First-principles data

| Compound | Space group | System | Method | Remark | Result |
|---|---|---|---|---|---|
| wolframite-type nickel tungstate | - | under 2 GPa | r2SCAN meta-GGA | - | magnetic moment per atom 0.33 μ_B/atom |
| Cd<sub>5</sub>Be<sub>3</sub>S<sub>7</sub>Te | Cm | uniaxial strain ∥ [010]: -3%, transverse dimensions constant | HSE06 hybrid DFT | - | computed energy band gap 2.25 eV |
| Lu3InC | Pm-3m | +0.8% biaxial strain in the (110) plane | BLYP | - | mean atomic volume 22.8 Å³ per atom |
| La<sub>2</sub>Ir<sub>3</sub>CuIn<sub>4</sub> | P-4m2 | - | PET-OMat-S (machine-learned potential) | - | heat of formation -0.36 eV per atom |
| Ag3NO4 | P-43m | - | AM05 | - | mean atomic volume 13.0 Å³ per atom |
| ZrNiGe<sub>4</sub> | P4/mmm | +1% isotropic strain within the (001) plane | MACE-MPA-0 (machine-learned potential) | doubtful: it relaxed to a cell whose proportions differ from the given one's by over 8% | mean atomic volume 18.8 Å³ per atom |
| LuVAsO | Pmma | - | SCAN+rVV10 | - | largest single-site spin moment (m<sub>max</sub>) 2.378 μB |
| La2Cu2AlInGa4 | Pmm2, #25 | (100) in-plane biaxial strain of -1.5% | mBEEF | - | density of electronic states g(E) within roughly 0.2 eV on either side of the Fermi level 0.273 states/eV per atom; strain energy E<sub>s</sub> 3.909 meV per atom; direction-averaged in-plane stress σ<sub>ip</sub> (positive for tension) -2.515 GPa |
| PbSi<sub>6</sub>C<sub>3</sub>Ge<sub>4</sub> | R3m | - | DFT-LDA | - | density of electronic states g(E) within roughly 0.4 eV on either side of the Fermi level 0.108 states/eV per atom |
| PtNiCuAl | Pmmm | - | revTPSS | doubtful: it includes the strain energy of another functional's geometry | heat of formation -0.56 eV per atom |
| Ga8P4As3Sb | P3m1 | - | MACE-MPA-0 (machine-learned potential) | - | lowest Γ-point phonon frequency excluding acoustic modes (imaginary reported as negative) 29.93 cm-1 |
| Bi<sub>2</sub>RuAlO<sub>6</sub> | R-3m | - | AM05 | - | computed energy band gap 0.00 eV |
| Cu3ZnTe4 | P-43m | - | DFT-LDA | - | heat of formation -0.06 eV per atom |
| C12H11Cl3CoN6 | P-1 | at 1 GPa | r2SCAN+SOC | - | magnetic moment per atom 0.09 μ_B/atom |
| InB<sub>4</sub>P<sub>4</sub>Sb | R3m | - | DFT (PBEsol) | - | density of electronic states g(E) within roughly 0.2 eV on either side of the Fermi level 0.159 states/eV per atom |
| Al<sub>4</sub>PAsSb<sub>2</sub> | Cm | uniaxial strain ε = +1.5% along [001] | DFT (PBEsol) | - | strain energy E<sub>s</sub> 1.573 meV per atom; σ (uniaxial, tension positive) 1.366 GPa |